First-principles data

## tetragonal In1 O6 Pd1 Ta1 [No. 102]
r²SCAN results
volume: 11.7 Å^3/atom

## tetragonal Co2 Hf3 Zn1 [No. 123]
r²SCAN results
volume: 16.5 Å^3/atom